With ωB97M-V//r2SCAN+rVV10, we obtain for the reaction Zn* + 2 F* + C2H6(g) → Zn vacancy + ZnF(C2H5)(g) + HF(g) at a top Zn atom (originally bonded to 4 F and 1 O) on fluorinated wurtzite ZnO(10-10) with 11.9 F/nm² (1.34 nm² slab cell) (remark: r2SCAN+rVV10 missed its lab check on which materials etch; the surface is metastable, as it has a lower form) an overall ΔE per removed atom of 3.38 eV.
Calculations on an O atom (bonded to 2 In and 1 Ga; 3.32 Å from the defect) at an O vacancy (charge 0; the missing O was bonded to 1 In, 2 Ga and 1 Zn; nearest metals Ga at 1.5 Å, Ga at 1.7 Å, Zn at 2.2 Å, In at 2.4 Å and Ga at 3.5 Å) in amorphous form of InGaZnO4 with LAK on r2SCAN geometries (remark: such values missed their lab check; a learned potential made the glass; the sign means little, as η is near 1) yield a C_Q (e²qQ/h) of ¹⁷O of 3.86 MHz.
Calculations on the second transition state in the aqueous oxidation of the Si-Si bond of SiH2(OH)-SiH2BH3⁻ (a cluster model of boron-doped silicon) by H2O2 (3 further explicit waters, etchant at 1 mol/L, multistep oxidation; at this point: Si-O forms, Si-Si breaks, O-O breaks and 3 H transfers) with B3LYP-D4/C-PCM yield a Si-Si bond distance (bond to the leaving group) of 2.422 Å and a magnitude of the imaginary wavenumber of 490 cm^-1.
Calculations on an isolated pair of neutral Na and Pt atoms (lowest electronic state found, head-on collision, by centre-of-mass energy) with scalar-relativistic r2SCAN (remark: not checked against measurements; lacks spin-orbit coupling, which matters here) yield a minimum internuclear distance at a collision energy of 1 eV of 1.821 Å, a minimum internuclear distance at a collision energy of 3 eV of 1.696 Å, a minimum internuclear distance at a collision energy of 10 eV of 1.483 Å, a minimum internuclear distance at a collision energy of 30 eV of 1.257 Å and a minimum internuclear distance at a collision energy of 100 eV of 0.997 Å.
Calculations on a defect pair of a native O interstitial and the H interstitial in monoclinic ZrO2 (charge -1, atom: Zr with 8 O at 2.07 to 2.34 Å, 2.2 Å from the defect) with r²SCAN yield a ground-state Bader charge of Zr of 2.66 e and a Bader charge difference Δq of Zr (defective minus pristine crystal) of 0.00 e.
Calculations on an O atom (in C4H10O3P; bonded to P, and to Hf of the surface; one of 2 alike) of reacted BuPO3H2 (split into C4H10O3P (on Hf) and H (on O)) on hydroxylated monoclinic HfO2(-111), with 2.3 terminal OH and 2.3 bridging OH per nm² (coverage 0.76 per nm²) with r2SCAN ΔSCF on r2SCAN+rVV10 geometries (remark: not checked against measurements; other products may be lower) yield a core-level O 1s binding-energy shift (relative to O bonded to P in gaseous BuPO3H2) of -0.38 eV, an initial-state part of the O 1s shift (relative to O bonded to P in gaseous BuPO3H2) of 1.12 eV and a final-state (screening) part of the O 1s shift (relative to O bonded to P in gaseous BuPO3H2) of -1.50 eV.
With HSE06 on r2SCAN geometries, we obtain for a Zn atom (bonded to 4 O at 1.84 to 2.12 Å) in amorphous InGaZnO_x (In/Ga/Zn molar ratio 1/3/2) (defect-free quenched configuration #7) (remark: such values missed their lab check; a learned potential made the glass) a ⁶⁷Zn C_Q of -35.4 MHz.
With HSE06-D3(BJ)//r2SCAN+rVV10 with a ωB97M-V cluster correction, we obtain for the etch step H2O2(g) → H2O (near the surface, with no covalent bond to it) + O (on its neighbour Si and a further Si), with the surface's Si-Si parted (the first reaction of H2O2 near the Ge-Si back bond of (*Si)2(*SiH)GeH; Ge in place of the reacting Si atom) on Si(100)-(2×1), with one H on each dimer atom (1.18 nm² cell) (remark: not checked against measurements) an E_ads before reaction (negative = bound) of -0.25 eV and an E(product) − E(separated reactants) of -5.06 eV.
With HSE06 on r2SCAN+rVV10 geometries, we obtain for the tetragonal (P42/nmc) phase of Hf0.5Zr0.5O2 doped with Gd on 6.25% of cation sites, with 1.56% of the O sites vacant for charge compensation (epitaxially strained to the (001) plane of the polar phase at +1% biaxial strain, in its own lowest-energy orientation, single Hf15Zr15Gd2O63 SQS) (remark: not checked against measurements; the tetragonal cell is distorted, and is tetragonal only on average; 4f levels left out) a computed electronic band gap (counting any defect levels) of 5.65 eV.
With rev-vdW-DF2//r2SCAN+rVV10, we obtain for the reaction SiMe3(OMe) → SiMe3* + OMe* (SiMe3(OMe) = methoxytrimethylsilane) on bare Ru(0001) (1.01 nm² cell) (remark: r2SCAN+rVV10 missed its lab check on barriers; from a constrained structure, not a true saddle) an E_TS − E_IS, with the adsorbed state as initial state (IS) of 0.72 eV and a transition-state energy relative to the separated reactants of -0.02 eV.
Calculations on the reaction Mo((CH3)3CN)2(N(CH3)2)(NH3)* → Mo((CH3)3CN)2(HN(CH3)2)(NH2)* on Mo/N-terminated β-Mo2N(001) with rev-vdW-DF2 (remark: this method puts whole depositions too far uphill; the program warned about an electronic state) yield a reaction energy for separately adsorbed reactants and products of -0.12 eV.
Calculations on an O atom (bonded to 1 In and 3 Zn; to 3 Zn without the defect; 3.84 Å from the defect) at an O vacancy holding one H (charge -1; as H on metal; the missing O was bonded to 1 In, 1 Ga and 2 Zn; nearest metals In at 1.9 Å, Ga at 1.9 Å, Zn at 2.4 Å, Zn at 2.4 Å and Zn at 3.4 Å) in amorphous InGaZnO_x (In/Ga/Zn molar ratio 2/1/3) with r²SCAN (remark: not checked against measurements; a learned potential made the glass; it may ionize in a larger cell; metals trap two of the electrons, and in HSE06 such forms are almost never as stable as charge +1; without the cell's charged background, about 0.2 eV higher per unit of positive charge; with the core hole its sign may differ) yield an initial-state O 1s binding energy relative to the average for oxygen in the defect-free film of 0.11 eV and an O 1s BE shift (initial state only, same atom, defective minus pristine) of 0.26 eV.